Computed values

IrMnRhTa [I-4m2, #119], substitutional Cr on the Mn site (Cr<sub>Mn</sub>), 1 out of 8 by DFT (PBEsol) => lattice parameter a 3.905 Å, c 7.451 Å, mean distance between the dopant and its 12 nearest neighbours 2.723 Å, ΔV<sub>atom</sub>/V<sub>atom</sub> 0.040 %